Formula & Symmetry & Theory & Wavenumber of the lowest-lying optical phonon at the Brillouin zone centre (negative if imaginary) [1/cm] \\
\hline
Ba2IrZnSe6 & Fm-3m & MACE-MPA-0 (machine-learned potential) & -75.34 \\
CsMg$_{2}$Be$_{2}$As$_{3}$ & Pmmm & SevenNet-l3i5 (machine-learned potential) & -195.2 \\
SrCdSSe & R3m & MACE-MPA-0 (machine-learned potential) & 59.32 \\
MgTl$_{2}$Se$_{4}$ & P$\bar{4}$2m & PET-OMat-S (machine-learned potential) & 38.94 \\
ScTaCoZn & P4mm & MACE-MPA-0 (machine-learned potential) & 81.01 \\
Ni$_{3}$AgSn$_{2}$Sb & Cm & GGA-PBEsol & 78.56 \\
V$_{2}$PdAg & P4/mmm & PET-OMat-S (machine-learned potential) & 80.84 \\
CuMo$_{8}$ & I4/mmm & PET-OMat-S (machine-learned potential) & 87.10 \\
Sc2CoIn8 & P4/mmm & SG4 & 54.50 \\
Zr$_{8}$Co$_{6}$PdPt & P2/m & EAM (force field) & 45.38 \\
SrPbSnO4 & Cmcm & MACE-MPA-0 (machine-learned potential) & -119.0 \\
C$_{14}$H$_{4}$Br$_{6}$N$_{4}$ & P$\bar{1}$ & rVV10 & 32.88 \\